First-principles data

Calculations on the Mg_Si defect in beta-silicon nitride (P6_3/m, No. 176) (charge -2, defect conc. 1E20 cm-3, w/o free-carrier scattering) with PBEsol (partly with r2SCAN force constants) + T-matrix and Boltzmann transport (remark: the same calculation in r2SCAN missed its lab check on dopants that give free carriers; the defect's scattering is probably a little low; this method makes the pure crystal's conductivity far too high) yield an avg. phonon-defect relaxation rate 1/τ_def (f = 2 THz) of 1.1 ns⁻¹, an avg. phonon-defect relaxation rate 1/τ_def (f = 3 THz) of 11 ns⁻¹, an avg. phonon-defect relaxation rate 1/τ_def (f = 4 THz) of 19 ns⁻¹, an avg. phonon-defect relaxation rate 1/τ_def (f = 6 THz) of 180 ns⁻¹, an avg. phonon-defect relaxation rate 1/τ_def (f = 8 THz) of 160 ns⁻¹ and an avg. phonon-defect relaxation rate 1/τ_def (f = 12 THz) of 100 ns⁻¹.
Calculations on H2 adsorbed on hydroxylated anatase TiO2(001), with 4.7 terminal OH per nm² (coverage 0.78 per nm², intact) with r2SCAN+rVV10 (remark: the real surface's reconstruction is left out) yield a deformation energy of the substrate of 0.00 eV, an E(adsorbate in adsorbed geometry) − E(relaxed free adsorbate) of 0.00 eV, an interaction energy of the deformed adsorbate and surface of -0.08 eV, a change in nonlocal dispersion energy on adsorption of -0.04 eV, a zero-point vibrational energy difference upon adsorption of 0.06 eV and a highest harmonic wavenumber of the adsorbate of 4365 cm⁻¹.
Calculations on hydrolysis of the Si–Sn bond in the SiGeSn cluster model SiF3-SnH3 by H2O in aqueous solution (associative mechanism, in pure water, 3 extra water molecules treated explicitly) with ωB97M-V/SMD//B3LYP-D4 (remark: this method missed its lab check; in ωB97M-V/SMD it lies below a neighboring minimum, so is no barrier from that side) yield a relative free energy of the second transition structure (H transfer) at 25 °C, with the sum of the isolated reactants set to zero of 16.2 kJ/mol.
Calculations on Br adsorbed on clean Al(110), coverage 6.7 nm⁻² (0.90 nm² surface cell) with r2SCAN+rVV10 (remark: from a provisional projection) yield a mean Br-Al ICOHP for added Br bonded to 2 Al of -3.72 eV and a mean Br-Al bond order (ICOBI) for added Br bonded to 2 Al of 0.53.
With r²SCAN, we obtain for an O atom (bonded to 2 In and 2 Zn; 3.26 Å from the defect) at interstitial H (charge +1; as a hydroxyl; nearest metals Zn at 2.5 Å, In at 2.6 Å, Zn at 2.6 Å, In at 2.8 Å and In at 3.0 Å) in amorphous InGaZnO4 of low density (4.75 g/cm³) (remark: such values missed their lab check; a learned potential made the glass) a C_Q(¹⁷O) of -1.35 MHz and a quadrupolar asymmetry parameter η_Q of 0.89.
With r²SCAN, we obtain for rock salt GaN with Sc on 12.5% of the cation sites (stress-free, one quasi-random Ga42Sc6N48 cell) (remark: the same calculation in r2SCAN+rVV10 missed its lab check) a total energy relative to the wurtzite structure of 721.2 meV per formula unit.
Calculations on the molecular O2 interstitial defect in amorphous InGaO (In/Ga = 1/1) (sites beside voids, averaged) with r²SCAN (remark: a learned potential made the glass; not checked against measurements, and a related check on crystals missed) yield a transition level ε(0/−2) measured down from the CBM of 0.40 eV, a transition level ε(0/−1) measured down from the CBM of 0.45 eV and a transition level ε(−1/−2) measured down from the CBM of 0.32 eV.
Calculations on the reactant complex of the gas-phase protolysis WH2Cp2 + HCl → WHCp2Cl + H2 (singlet spin state) with PBE0-D3(BJ)//ωB97X-D3(BJ) (remark: not checked against measurements) yield an enthalpy minus the summed enthalpies of the isolated reactants, all at 298 K of -38.8 kJ/mol.
With r2SCAN+rVV10, we obtain for a single adatom of W on Ru(0001) with one quarter of its top-layer sites taken by Ni (remark: not checked against measurements; the added element's arrangement is assumed) a lowest hopping diffusion barrier of 0.837 eV.
With PBEsol, we obtain for a pseudomorphic Rh film on Cu(111) (remark: the same calculation in r2SCAN+rVV10 missed its lab check on wetting) an energy cost per film atom of growing monolayer 1 from strain-free bulk metal (negative when wetting is favoured) of 0.40 eV, a ΔE_f (ML 2) per atom vs. unstrained bulk metal of 0.29 eV, a ΔE_f (ML 3) per atom vs. unstrained bulk metal of 0.27 eV, a γ(1 ML/substrate) − γ(bare substrate), with μ_metal = E_bulk of 1.16 J/m², an E_b(1 ML) = (E_slab + N E_atom − E_ML/slab)/N of 6.28 eV and a subsurface burial energy of the first monolayer, per atom (negative if burial is favored) of -0.05 eV.
Calculations on the gas-phase reaction e + Ru(CO)2 → CO⁺ + Ru(CO) + 2e with PBE0-D3(BJ)//ωB97X-D3(BJ) (remark: not checked against measurements) yield a reaction threshold energy from thermochemistry at 0 K of 15.83 eV.
Calculations on Si–Si bond breaking by HCl attack on Si(SiH3)2(OH)-SiH3 in water (cluster model for Si) (direct mechanism with no adduct intermediate, 3 additional explicit waters, preformed etchant complex at 1 mol/L) with ωB97M-V/SMD//B3LYP-D4 (remark: this method missed its lab check; the change with temperature is unreliable) yield an activation free energy at 80 °C (largest rise from the reactants or any earlier minimum) of 129.5 kJ/mol and a common logarithm of the transition-state theory (TST) rate per bond per second with 1 molar pre-associated etchant at 80 °C of -6.3.
Calculations on an O atom (bonded to 1 In, 1 Ga and 1 Zn at 1.80 to 2.11 Å) (the higher in coupling of 2 such) in amorphous In-Ga-Zn oxide (In:Ga:Zn = 3:2:1) (defect-free, quenched sample 2) with r2SCAN with semicore states (remark: such values missed their lab check; a learned potential made the glass) yield a C_Q(¹⁷O) of 4.70 MHz.
Calculations on a shorted capacitor of tetragonal (P4mm) PbTiO3 (001) between V(001) electrodes (17 cation planes thick, ending in TiO2, bcc V strained to fit the film, abrupt single-domain model, at the interface that the polarization points toward) with r2SCAN+rVV10 (remark: not checked against measurements; the electrode is strained by up to 7.9%) yield a number of contacts per unit area between film O and electrode V atoms of 13.3 per nm², a minimum distance between O in the film and V in the electrode of 1.99 Å, an average O(film)–V(electrode) contact distance of 1.99 Å, a number of contacts per unit area between film Ti and electrode V atoms of 33.2 per nm², a minimum distance between Ti in the film and V in the electrode of 2.71 Å and an average Ti(film)–V(electrode) contact distance of 2.85 Å.
Calculations on AlN (wurtzite), Y content 16.7% of cation sites ((0001) film, in-plane biaxial strain 0%, a single quasi-random Al40Y8N48 configuration) with r2SCAN+rVV10 yield a mean Z*_⊥(Al), perpendicular to c of 2.57 e, a mean Z*_33 of Al (3 ∥ c) of 2.70 e, a mean Z*_⊥(Y), perpendicular to c of 3.21 e, a mean Z*_33 of Y (3 ∥ c) of 3.41 e, a mean Z*_⊥(N), perpendicular to c of -2.68 e and a mean Z*_33 of N (3 ∥ c) of -2.82 e.
Calculations on Cl atom elimination from WCl3Br upon gas-phase electron capture to leave the WCl2Br⁻ anion with r2SCAN-D4//ωB97X-D3(BJ) (remark: not checked against measurements) yield a reaction threshold energy from thermochemistry at 0 K of 2.23 eV.